DFT results

[PBE+D3(BJ)] orthorhombic BiSbSe3 in Pnma, -3% strain applied along the [010] axis: E(ε) − E(0) = 5.106 meV/atom, uniaxial tensile stress (negative in compression) = -2.049 GPa
[SevenNet-l3i5+D3(BJ) (machine-learned potential)] trigonal In3GaSe3S in P3m1, +1.5% (0001) biaxial strain: E(ε) − E(0) = 3.507 meV/atom, avg. in-plane stress (+ = tension) = 1.310 GPa
[Stillinger-Weber (force field)] HgZnTe2 in P3m1, +1.5% biaxial strain in the (0001) plane, other dimensions held: E(ε) − E(0) = 4.945 meV/atom, avg. in-plane stress (+ = tension) = 1.676 GPa
[GGA-PBEsol] TaNb3N4 in C2, +1.5% shear strain between [100] and [001]: E(ε) − E(0) = 2.193 meV/atom, shear stress component = 4.412 GPa
[PET-MAD-S 1.6 (machine-learned potential)] 4H-ZnS in P63mc, -0.75% biaxial strain in the (0001) plane: E(ε) − E(0) = 1.060 meV/atom, avg. in-plane stress (+ = tension) = -1.167 GPa
[Tersoff (force field)] 4H-Ge in P63/mmc, +0.75% biaxial strain in the (0001) plane: E(ε) − E(0) = 1.455 meV/atom, avg. in-plane stress (+ = tension) = 1.352 GPa
[optB88-vdW] Ti2Ta3Nb3C4 in P3m1, -1.5% uniaxial strain along [0001]: E(ε) − E(0) = 3.411 meV/atom, uniaxial tensile stress (negative in compression) = -5.670 GPa
[PET-OMAD-S (machine-learned potential)] rhombohedral HfZr4CN4 in R-3m, +1.5% strain applied along the [0001] axis: E(ε) − E(0) = 2.388 meV/atom, uniaxial tensile stress (negative in compression) = 4.298 GPa